First-principles data

rev-vdW-DF2//r²SCAN+rVV10 predicts that the reaction MoOCl4 → MoOCl3* + Cl* at a full inhibitor layer of butanal (bound by butanal → C4H7O* + ½ H2; 5.9 per nm²) on Mo(110) (clean surface) (1.54 nm² supercell) (remark: not checked against measurements; an unconfirmed saddle; the adsorbed precursor is ionized, so this holds only at about one per cell; the inhibitors move aside, over an unknown barrier) has an energy barrier with respect to the adsorbed state of 2.09 eV.

rev-vdW-DF2//r²SCAN+rVV10 predicts that the reaction SiH2Cl2(g) + H* → SiH2Cl* + HCl(g) (exchange with a surface group; the two bonds swap partners) at a surface Ge atom on H/Ge(110) (1.36 nm² surface cell) (remark: not checked against measurements) has an activation energy with respect to the adsorbed reactant of 2.00 eV, a transition state energy with respect to the isolated reactants of 1.74 eV, a reverse activation barrier measured from the adsorbed final state of 1.38 eV and an overall reaction barrier, maximum energy rise from any state to a subsequent state, including product desorption of 2.00 eV.

r²SCAN+rVV10 predicts that the reaction SiMe2(nBu)(NMe2) → SiMe2(nBu)* + NMe2* (SiMe2(nBu)(NMe2) = butyl(dimethylamino)dimethylsilane) on OH-terminated amorphous Al$_{2}$O$_{3}$ (7.2 OH nm⁻²) (2.22 nm² supercell) (remark: this method missed its lab check on barriers; one patch of a glass that a learned potential made; the slab has a lower form) has an energy barrier with respect to the adsorbed state of 1.56 eV and a TS energy relative to separated reactants of 0.13 eV.

HSE06-D3(BJ)//r²SCAN+rVV10 predicts that the reaction C6H15OSi* + H* → C6H16OSi at a full inhibitor layer of (tert-butyl)(dimethylamino)dimethylsilane (bound by SiMe2(tBu)(NMe2) + H* → SiC6H15* + C2H7N; 2.1 per nm²) on OH-terminated amorphous SiO$_{2}$ (4.1 OH nm⁻²) (1.45 nm² supercell) (remark: r2SCAN+rVV10 missed its lab check on layers' densities and losses; one patch of a glass that a learned potential made; the products lie above the transition state; the slab has a lower form) has an E$_{a}$ of 1.42 eV.

r²SCAN+rVV10 predicts that the etch step (*Ge)GeCl3 + Cl(g) → *Ge• + GeCl4(g) (Cl• breaking the last Ge-Ge back bond; once the site has reacted with 2 Cl2) on Si$_{0.5}$Ge$_{0.5}$(100)-(2×1), with one Cl on each dimer atom (Ge site with initial bonds d(Ge–Cl) = 2.17, 2.17 and 2.18 Å, d(Ge–Ge) = 2.57 Å, A$_{cell}$ = 1.22 nm²) (remark: this method missed its lab check on barriers; a lower path may exist; includes the strain of a crowded layer; one random arrangement of the alloy; semilocal DFT tends to lower or remove radicals' barriers) has a reaction barrier with respect to the adsorbed reactant of 0.40 eV, a reverse reaction barrier with the products still adsorbed of 3.68 eV and an overall activation energy with desorption included, taken as the largest climb from any state to a later one of 0.40 eV.

optB88-vdW//r²SCAN+rVV10 gives the reaction N-H* + MoCl5 → N-MoCl4* + HCl on amorphous Si$_{3}$N$_{4}$ with 4.3×10¹⁴ cm⁻² NH$_{2}$ and 4.3×10¹⁴ cm⁻² NH (1.16 nm² supercell) (remark: r2SCAN+rVV10 missed its lab check on barriers; includes a surface proton's move; its edge-sharing tetrahedra may be unusually reactive; one patch of a glass that a learned potential made; the slab has a lower form) an energy barrier with respect to the adsorbed state of 1.45 eV.

HSE06-D3(BJ)//r²SCAN+rVV10 with a ωB97M-V cluster correction gives the etch step (*Si)SiHCl2 + HF(g) + H2O(g) → *SiH + H2O(g) + SiHCl2F(g) (HF breaking the last Si-Si back bond, with H2O as the proton's relay) on (111)-oriented silicon in which every top surface atom carries one H atom (1.15 nm² surface cell) (remark: r2SCAN+rVV10 missed its lab check on barriers; a lower path may exist) a reaction barrier measured from the adsorbed initial state of 2.19 eV, a barrier height relative to the separated reactants of 1.47 eV and an E(TS) − E(adsorbed products) of 3.04 eV.

HSE06-D3(BJ)//r²SCAN+rVV10 gives the reaction GeH4(g) → GeH3* + H* (dissociative adsorption; GeH3 goes to the Ge atom and H to the Sn atom) at the two atoms of one dimer (bare Ge and bare Sn) on otherwise H-passivated Ge(001)-2×1 surface (2.56 nm² surface cell) (remark: r2SCAN+rVV10 missed its lab check on barriers) an activation energy with respect to the adsorbed reactant of 1.14 eV, a transition state energy with respect to the isolated reactants of 0.65 eV and an overall activation energy, largest rise from any state to a later one of 1.14 eV.

r²SCAN+rVV10 gives the reaction C5H7O2* + H2 → Hacac + H* at a full inhibitor layer of acetylacetone (enol) (bound by Hacac → C5H7O2* + ½ H2; 3.4 per nm²) on bare (100) face of TiN (1.78 nm² supercell) (remark: this method missed its lab check on layers' densities and losses) an energy barrier with respect to the adsorbed state of 1.22 eV, a TS energy relative to separated reactants of 0.98 eV, a ΔE$_{r}$ for forming the adsorbed products from the non-interacting reactants of 0.97 eV, a reaction energy from the separated reactants to the separated products of 2.23 eV and a gaseous product desorption energy of 1.26 eV.

optB88-vdW//r²SCAN+rVV10 gives the reaction MeSH → SMe* + H* (by S-H scission; MeSH = methanethiol) on OH-terminated amorphous HfO$_{2}$ (6.7 OH nm⁻²) (1.19 nm² supercell) (remark: r2SCAN+rVV10 missed its lab check on barriers; one patch of a glass that a learned potential made; other bonds change too) an energy barrier with respect to the adsorbed state of 0.49 eV and a TS energy relative to separated reactants of -0.39 eV.

HSE06-D3(BJ)//r²SCAN+rVV10 predicts that the etch step (*N)(*O)2Si(NH2) + HF(g) + H2O(g) → (*N)(*O)2SiF + H2O(g) + NH3(g) (HF replacing NH2, with H2O as the proton's relay) on amorphous Si2N2O with 1.7 NH2, 3.4 OH and 3.4 NH per nm² (at the Si that starts bonded to O at 1.63, O at 1.64, N at 1.71 and N at 1.72 Å, whose 1.71 Å bond breaks, 1.18 nm² cell) (remark: r2SCAN+rVV10 missed its lab check on barriers; its edge-sharing tetrahedra may be unusually reactive; one patch of a glass that a learned potential made; one site of one small amorphous model; the surface is metastable, as it has a lower form) has a reaction barrier measured from the adsorbed initial state of 0.58 eV, a barrier height relative to the separated reactants of -0.80 eV, an E(TS) − E(adsorbed products) of 1.24 eV and an effective barrier (largest energy rise from an earlier to a later state along the pathway, including desorption) of 1.22 eV.

HSE06-D3(BJ)//r²SCAN+rVV10 gives the reaction C3H9OSi* + H* → C3H10OSi at a full inhibitor layer of (dimethylamino)trimethylsilane (bound by SiMe3(NMe2) + H* → SiC3H9* + C2H7N; 2.8 per nm²) on Cu$_{2}$O(100) with a bridging OH density of 5.6 nm⁻², as a model of the native oxide on Cu (1.43 nm² supercell) (remark: r2SCAN+rVV10 missed its lab check on layers' densities and losses; a lower path may exist; an unconfirmed saddle) an E$_{a}$ of 2.23 eV.

HSE06-D3(BJ)//r²SCAN+rVV10 predicts that the reaction H* + H* → H2(g) (recombinative desorption) at neighbouring atoms of two dimers in one row (Si-H and Si-H) on otherwise clean Si$_{0.75}$Ge$_{0.25}$(001)-(2×1) strained to the Si lattice constant (−1.0%) (2.36 nm² surface cell) (remark: r2SCAN+rVV10 missed its lab check on barriers; one random arrangement of the alloy) has an E$_{a}$ of 1.90 eV and a reverse activation barrier measured from the adsorbed final state of 0.32 eV.

r²SCAN+rVV10 predicts that the ligand transfer F* + BBr3 → Br* + BFBr2, which hands Br to a top Hf atom (originally bonded to 6 F) on HfF$_{4}$(100) facet (1.52 nm² surface cell) (remark: this method missed its lab check on barriers; a lower path may exist) has a reaction barrier with respect to the adsorbed reactant of 0.41 eV, a TS energy relative to separated reactants of -0.32 eV, a reverse reaction barrier with the products still adsorbed of 0.35 eV and an overall activation energy with desorption included, taken as the largest climb from any state to a later one of 0.41 eV.

r²SCAN+rVV10 predicts that the reaction SiH4(g) → SiH3* + H* (dissociative adsorption) at two neighbouring atoms of a step's edge (bare C and bare C) on otherwise H-terminated 4H-SiC(0001) with bilayer steps (2.62 nm² surface cell) (remark: this method missed its lab check on barriers; a spin crossing wasn't calculated; its electronic state is in doubt) has an activation energy with respect to the adsorbed reactant of 0.23 eV, a transition state energy with respect to the isolated reactants of 0.02 eV, an activation energy of the reverse reaction of 3.80 eV and an overall activation energy, largest rise from any state to a later one of 0.23 eV.

PBE0-D3(BJ) on r²SCAN+rVV10 geometries predicts that the reaction P=O + NH3 → P(NH2)-OH of one molecule with one P=O bond in amorphous phosphosilicate with a 1:8 phosphorus-to-silicon atom ratio (represented by Si$_{32}$P$_{4}$O$_{74}$) (one typical site, bond length 1.46 Å, first shell of attacked P: O at 1.46, 1.55, 1.57, 1.57 Å, first shell of double-bonded O: 1 P) (remark: barely checked against measurements; the glass is a bond-switching model; other bonds change too; probably about 0.2 eV too low, to judge by coupled cluster on molecules; includes the molecule's move from another atom, where it may react more easily) has a barrier height from the molecule's lowest-energy configuration adjacent to the bond of 2.08 eV.

rev-vdW-DF2//r²SCAN+rVV10 predicts that the reaction H* + H* → H2(g) (recombinative desorption) at neighbouring atoms of two dimers in one row (Ge-H and Ge-H) on H:Ge(001)-2×1 with one P atom paired with the first atom in its dimer (P left uncapped by H, simulation cell 2.56 nm² in area) (remark: r2SCAN+rVV10 missed its lab check on barriers) has an E$_{a}$ of 1.33 eV and a reverse activation barrier measured from the adsorbed final state of 0.34 eV.

r²SCAN+rVV10 predicts that the reaction Si-C + NH3 → Si-NH2 + H-C of one molecule with one Si-C bond in Si$_{46}$N$_{32}$C$_{26}$H$_{28}$ model of a-SiCN:H at 21 at% H (reaction at the bond whose TS lies lowest of those examined) (remark: barely checked against measurements; the glass is a bond-switching model; this glass's gap and easiest reactions may be those of defects; probably about 0.2 eV too low, to judge by coupled cluster on molecules) has a barrier height from the molecule's lowest-energy configuration adjacent to the bond of 0.60 eV.

RPBE//r²SCAN+rVV10 predicts that the reaction Mg (adatom) + Al (top layer) → Mg (top layer) + Al (adatom) (an adatom's exchange into the top layer) on AlAs(110) surface without adsorbates (1.36 nm² surface cell) (remark: not checked against measurements; its electronic state is in doubt) has an E$_{a}$ of 1.60 eV and an activation energy of the reverse reaction of 1.13 eV.